DFT results

When an Au3BaGe(100) slab (I4mm) (11.9-Å-thick slab) is calculated with hybrid DFT (HSE06) (remark: doubtful: it includes the strain energy of another functional's geometry), the surface energy is 0.65 J/m2.
When a CuGaZr(100) slab (Pnma) (9.7-Å-thick slab) is calculated with PET-OMat-S (machine-learned potential), the surface energy is 1.87 J/m2.
We ran DFT (r2SCAN) on a Sc2SeSi(11-20) slab (R-3m) (11.3-Å-thick slab) and found that its surface energy is 1.36 J/m2.
When an Ag2Au5Cu(100) slab (I4/mmm) (10.0-Å-thick slab) is calculated with EAM (force field), the surface energy is 1.10 J/m2.
We ran DFT (r2SCAN) on the (11-20) surface of LaAg2Zn (R-3m) (6.9 Å film) and found that its surface energy is 0.96 J/m2.
We ran DFT (r2SCAN) on the (010) surface of Y2FeNiGe4 (Amm2) (10.2 Å film) (remark: doubtful: the cells may differ in a second way, such as a distortion that only some of them made, so their differences needn't come from the stated change) and found that its surface energy is 1.08 J/m2.
We ran DFT-LDA on an AlMgY(10-10) slab (P6_3/mmc) (17.4-Å-thick slab) (remark: doubtful: it includes the strain energy of another functional's geometry) and found that its surface energy is 1.59 J/m2.
When a Rh5Zn(101) slab (P4/mmm) (5.2-Å-thick slab) is calculated with HSE12s (remark: doubtful: it includes the strain energy of another functional's geometry), the surface energy is 2.30 J/m2.
When an ordered Cd0.5Zn0.5S0.75Te0.25(11-20) slab (R3m) (4.0-Å-thick slab) is calculated with r2SCAN+SOC (remark: doubtful: it includes the strain energy of another functional's geometry), the surface energy is 0.22 J/m2.
When a Ni3O6Tl(010) slab (C2/m) (12.7-Å-thick slab) is calculated with DFT (PBEsol) (remark: doubtful), the surface energy is 1.08 J/m2.
We ran MACE-MPA-0 (machine-learned potential) on a Co9NbTa2(0001) slab (R-3m) (18.5-Å-thick slab) and found that its surface energy is 2.55 J/m2.
We ran DFT (PBEsol) on an Al4NiRh2Ru(110) slab (P4mm) (10.5-Å-thick slab) and found that its surface energy is 2.16 J/m2.
We ran r2SCAN+rVV10 on the (001) surface of Ru2Si (C2/m) (10.8 Å film) (remark: doubtful: it includes the strain energy of another functional's geometry) and found that its surface energy is 2.95 J/m2.
When a Mo4V3(100) slab (I4/mmm) (7.6-Å-thick slab) is calculated with DFT-LDA (remark: doubtful: it includes the strain energy of another functional's geometry), the surface energy is 3.66 J/m2.
We ran PET-OMat-S (machine-learned potential) on the (100) surface of InAl4As3Sb2 (C2) (18.8 Å film) and found that its surface energy is 0.98 J/m2.
When a Cu2Ni5Ti(100) slab (I4/mmm) (9.0-Å-thick slab) is calculated with r2SCAN+rVV10, the surface energy is 2.69 J/m2.
We ran hybrid DFT (HSE06) on a cubic potassium hexafluorogermanate(111) slab (14.2-Å-thick slab) and found that its surface energy is 0.10 J/m2.
When the (001) surface of Ca4Mg (P-421c) (7.7 Å film) is calculated with hybrid DFT (HSE06) (remark: doubtful: it includes the strain energy of another functional's geometry), the surface energy is 0.57 J/m2.
When the (100) surface of Pd2Zn3Al2 (C2/m) (8.7 Å film) is calculated with DFT (r2SCAN), the surface energy is 1.51 J/m2.
When a B2NbNi(001) slab (Pnma) (8.1-Å-thick slab) is calculated with DFT (r2SCAN), the surface energy is 3.09 J/m2.
When a Co3Cu(11-20) slab (R-3m) (7.4-Å-thick slab) is calculated with MACE-MPA-0 (machine-learned potential), the surface energy is 2.25 J/m2.
When a Ni5Sc4Sr(110) slab (P4/mmm) (9.0-Å-thick slab) is calculated with DFT (r2SCAN), the surface energy is 1.14 J/m2.
We ran optB88-vdW on a Cu5Ru(100) slab (C2/m) (7.7-Å-thick slab) (remark: doubtful: it includes the strain energy of another functional's geometry) and found that its surface energy is 1.66 J/m2.
We ran BEEF-vdW on a Pd7Ti3(100) slab (C2/m) (20.6-Å-thick slab) (remark: doubtful: it includes the strain energy of another functional's geometry) and found that its surface energy is 1.86 J/m2.
We ran N12 on the (110) surface of Ta8Co (I4/mmm) (6.8 Å film) (remark: doubtful: it includes the strain energy of another functional's geometry) and found that its surface energy is 2.90 J/m2.
We ran EAM (force field) on the (101) surface of TiAu4 (I4/m) (13.5 Å film) and found that its surface energy is 1.17 J/m2.
When the (11-20) surface of vanadium digermanide (VGe2) (P6_222) (8.7-Å-thick slab) is calculated with r2SCAN+D3(BJ)-ATM, the surface energy is 1.56 J/m2.
When the (11-20) surface of Ru3PtAl4 (R-3m) (8.4 Å film) is calculated with hybrid DFT (HSE06) (remark: doubtful: it includes the strain energy of another functional's geometry), the surface energy is 2.52 J/m2.
When an AsBa2NZn(010) slab (P2_1/m) (4.1-Å-thick slab) is calculated with DFT (r2SCAN), the surface energy is 0.55 J/m2.
When a Pd3W(100) slab (Pmmn) (4.5-Å-thick slab) is calculated with hybrid DFT (HSE06) (remark: doubtful: it includes the strain energy of another functional's geometry), the surface energy is 1.84 J/m2.
When the (11-20) surface of KLi2AsBr6 (R-3) (6.7 Å film) is calculated with DFT (PBEsol), the surface energy is 0.13 J/m2.
We ran hybrid DFT (HSE06) on an AgAlZr(10-10) slab (P-62m) (5.9-Å-thick slab) (remark: doubtful: it includes the strain energy of another functional's geometry) and found that its surface energy is 1.96 J/m2.